First-principles data

Compound & Space group & Case & Functional & Result \\
\hline
Nb4MoSi3 & #140 & - & mBEEF & average DOS within approximately ±0.4 eV of the Fermi level 0.568 states/eV per atom \\
Mn6Al2BC & #166 & - & DFT (PBEsol) & average DOS within approximately ±0.4 eV of the Fermi level 0.869 states/eV per atom; spin polarisation in the vicinity of the Fermi level -30.04 %; largest atomic spin magnetic moment 1.805 Bohr magnetons \\
Sb2AsTe & #12 & sheared by +4.5% between the [010] and [100] axes & DFT (PBEsol) & average DOS within approximately ±0.4 eV of the Fermi level 0.545 states/eV per atom; strain energy per atom 3.957 meV/atom; shearing stress (τ) 0.954 GPa \\
Pt3Pd2In & Fddd & at 7.5 GPa & r2SCAN meta-GGA & average DOS within approximately ±0.4 eV of the Fermi level 0.766 states/eV per atom \\
NbV3Se6Te2 & P3m1 & on the lattice of NbZr3Se6Te2 & optPBE-vdW & average DOS within approximately ±0.4 eV of the Fermi level 0.602 states/eV per atom; spin polarisation in the vicinity of the Fermi level 21.50 %; largest atomic spin magnetic moment 1.273 Bohr magnetons \\
Ni5In2 & #66 & - & HSE06 hybrid DFT & average DOS within approximately ±0.4 eV of the Fermi level 0.435 states/eV per atom \\
Fe2Ni9As & #123 & pressurized to 5 GPa & DFT-LDA & average DOS within approximately ±0.4 eV of the Fermi level 0.906 states/eV per atom; spin polarisation in the vicinity of the Fermi level -43.66 %; largest atomic spin magnetic moment 2.800 Bohr magnetons \\
Pb5Ge4Si7 & #6 & sheared by +3.6% between the [010] and [001] axes & HSE06 hybrid DFT & average DOS within approximately ±0.4 eV of the Fermi level 0.169 states/eV per atom \\
Ag3AlF8 & #21 & - & r²SCAN-L & average DOS within approximately ±0.4 eV of the Fermi level 0.518 states/eV per atom \\
TaSn3S2Se6 & #156 & pressurized to 4.5 GPa & vdW-DF2 & average DOS within approximately ±0.4 eV of the Fermi level 0.205 states/eV per atom \\
IrPtRh4Ni2Al8 & #44 & ε_[001] = -3%, uniaxial & DFT (PBEsol) & average DOS within approximately ±0.4 eV of the Fermi level 0.440 states/eV per atom; strain energy per atom 4.413 meV/atom; axial stress under uniaxial loading (tensile positive) 0.526 GPa \\
Ti3MoAl2 & #65 & - & r2SCAN meta-GGA & average DOS within approximately ±0.4 eV of the Fermi level 0.567 states/eV per atom \\
Ba3FeRuO8 & #160 & - & DFT (PBEsol) & average DOS within approximately ±0.4 eV of the Fermi level 0.509 states/eV per atom; spin polarisation in the vicinity of the Fermi level 19.76 %; largest atomic spin magnetic moment 2.509 Bohr magnetons \\
MnFePtNi & #47 & - & WC & average DOS within approximately ±0.4 eV of the Fermi level 0.834 states/eV per atom; largest atomic spin magnetic moment 3.251 Bohr magnetons \\
VPtGa & Cmcm & -4.5% uniaxial strain along [010], other dimensions held & DFT (PBEsol) & average DOS within approximately ±0.4 eV of the Fermi level 0.887 states/eV per atom; largest atomic spin magnetic moment 1.062 Bohr magnetons; axial stress under uniaxial loading (tensile positive) -16.99 GPa \\
Co5Pd2Ni5 & #12 & -2% (010) biaxial strain & DFT (PBEsol) & average DOS within approximately ±0.4 eV of the Fermi level 1.151 states/eV per atom; spin polarisation in the vicinity of the Fermi level -65.25 %; largest atomic spin magnetic moment 1.728 Bohr magnetons; strain energy per atom 8.886 meV/atom; mean in-plane stress (negative in compression) -6.539 GPa \\
Ga4Al4N5As3 & #156 & - & optPBE-vdW & average DOS within approximately ±0.4 eV of the Fermi level 0.185 states/eV per atom \\
FePt4PdAs & #123 & - & DFT (PBEsol) & average DOS within approximately ±0.4 eV of the Fermi level 0.566 states/eV per atom; largest atomic spin magnetic moment 3.355 Bohr magnetons; MCA energy density (+ easy axis, − easy plane) -3.166 MJ/m³; orbital moment of the most magnetic element 0.037 Bohr magnetons \\
ordered TiMo0.5W0.5Ag3Al3 & #69 & under uniaxial strain of +2.4% in the [010] direction, other dimensions fixed & DFT (PBEsol) & average DOS within approximately ±0.4 eV of the Fermi level 0.710 states/eV per atom; strain energy per atom 5.394 meV/atom; axial stress under uniaxial loading (tensile positive) 4.467 GPa \\
W3GaC2 & #194 & - & HISS & average DOS within approximately ±0.4 eV of the Fermi level 0.470 states/eV per atom \\
AuCuS & #63 & - & DFT (PBEsol) & average DOS within approximately ±0.4 eV of the Fermi level 0.082 states/eV per atom \\
Nb4GaC3 & #194 & - & r2SCAN meta-GGA & average DOS within approximately ±0.4 eV of the Fermi level 0.306 states/eV per atom \\
LaRuN2 & #152 & in the unit cell of LaFeN2 & r2SCAN meta-GGA & average DOS within approximately ±0.4 eV of the Fermi level 0.584 states/eV per atom \\
MnRh2Ga4 & #123 & - & r²SCAN+SOC & average DOS within approximately ±0.4 eV of the Fermi level 0.398 states/eV per atom; largest atomic spin magnetic moment 3.491 Bohr magnetons; magnitude of the largest atomic orbital magnetic moment 0.015 Bohr magnetons \\
CoSeS & #31 & AFM, alternating (110) planes & DFT (PBEsol) & average DOS within approximately ±0.4 eV of the Fermi level 0.745 states/eV per atom; largest atomic spin magnetic moment 0.000 Bohr magnetons; total energy with respect to the ferromagnetically initialised solution 1.27 meV per Co atom \\
In3Ga3PSb5 & #25 & - & N12-SX & average DOS within approximately ±0.4 eV of the Fermi level 0.339 states/eV per atom \\
SrCuTeO6 & P312 & - & DFT (PBEsol) & average DOS within approximately ±0.4 eV of the Fermi level 0.404 states/eV per atom; spin polarisation in the vicinity of the Fermi level 37.94 %; largest atomic spin magnetic moment 0.383 Bohr magnetons \\
AgCu2MnSe4 & #42 & - & DFT (PBEsol) & average DOS within approximately ±0.4 eV of the Fermi level 0.529 states/eV per atom; spin polarisation in the vicinity of the Fermi level 45.05 %; largest atomic spin magnetic moment 2.577 Bohr magnetons \\
Fe3MnNi12 & #123 & - & HISS & average DOS within approximately ±0.4 eV of the Fermi level 0.123 states/eV per atom; spin polarisation in the vicinity of the Fermi level 33.33 %; largest atomic spin magnetic moment 4.064 Bohr magnetons \\
Mo4CrSi3 & I4/mcm & +1% biaxial strain in the (100) plane, other dimensions held & GAM & average DOS within approximately ±0.4 eV of the Fermi level 0.754 states/eV per atom \\
Ti4Si5Ge3 & Cm & on the lattice of Zr4Si5Ge3 & HSE06 hybrid DFT & average DOS within approximately ±0.4 eV of the Fermi level 0.310 states/eV per atom \\
Pt3AgCu4In4 & #156 & - & AM05 & average DOS within approximately ±0.4 eV of the Fermi level 0.319 states/eV per atom \\